Computed values

1. WMo2Te2Se2S2 (P3m1): r²SCAN+rVV10 (remark: has imaginary modes; without LO-TO splitting) maximum zone-center phonon frequency (no LO-TO splitting) 411 cm⁻¹
2. Ba2Nb5O9 (P4/mmm): DFT (r2SCAN) (remark: without LO-TO splitting) maximum zone-center phonon frequency (no LO-TO splitting) 623 cm⁻¹
3. Ba4CuNb3O12 (Im-3m): DFT (r2SCAN) (remark: has imaginary modes; without LO-TO splitting) maximum zone-center phonon frequency (no LO-TO splitting) 742 cm⁻¹
4. Hf3TiS8 (R-3m): r²SCAN+rVV10 (remark: without LO-TO splitting) maximum zone-center phonon frequency (no LO-TO splitting) 344 cm⁻¹
5. CaMoSiO5 (C2/c): r²SCAN+U (remark: without LO-TO splitting) maximum zone-center phonon frequency (no LO-TO splitting) 923 cm⁻¹
6. gamma-zinc(II) chloride: r²SCAN+rVV10 (remark: without LO-TO splitting) maximum zone-center phonon frequency (no LO-TO splitting) 317 cm⁻¹
7. NiTa2Te2O10 (P-1): r²SCAN+U (remark: without LO-TO splitting) maximum zone-center phonon frequency (no LO-TO splitting) 845 cm⁻¹
8. AmAsO4 (I41/a): DFT (r2SCAN) (remark: without LO-TO splitting) maximum zone-center phonon frequency (no LO-TO splitting) 813 cm⁻¹
9. SrLa2PtO5 (P4/mbm): DFT (r2SCAN) (remark: has imaginary modes; without LO-TO splitting) maximum zone-center phonon frequency (no LO-TO splitting) 714 cm⁻¹
10. Ca2ZnAs2 (Cmc21): DFT (r2SCAN) (remark: without LO-TO splitting) maximum zone-center phonon frequency (no LO-TO splitting) 260 cm⁻¹
11. La3O4Br (Cmcm): DFT (r2SCAN) (remark: without LO-TO splitting) maximum zone-center phonon frequency (no LO-TO splitting) 526 cm⁻¹
12. La2CrSbO7 (Imma): r²SCAN+U (remark: without LO-TO splitting) maximum zone-center phonon frequency (no LO-TO splitting) 718 cm⁻¹
13. Rb7NaSi8 (Pa-3): DFT (r2SCAN) (remark: without LO-TO splitting) maximum zone-center phonon frequency (no LO-TO splitting) 489 cm⁻¹
14. Sr2CaP2 (Cmc21): r²SCAN+rVV10 (remark: without LO-TO splitting) maximum zone-center phonon frequency (no LO-TO splitting) 307 cm⁻¹
15. Y2CoGa8 (P4/mmm): DFT (r2SCAN) (remark: without LO-TO splitting) maximum zone-center phonon frequency (no LO-TO splitting) 250 cm⁻¹
16. Mo2Ga2C (P63/mmc): DFT (r2SCAN) (remark: without LO-TO splitting) maximum zone-center phonon frequency (no LO-TO splitting) 622 cm⁻¹